Q: What does ωB97M(2) with measured sublimation enthalpies give for the reaction MoO2Cl2(g) + 3 SiH4(g) → Mo(s) + SiCl2(g) + 2 SiO(g) + 6 H2(g) (remark: the same calculation in ωB97M-V missed its lab check)?
A: The heat of reaction at 298 K (ΔH) is 2.22 eV.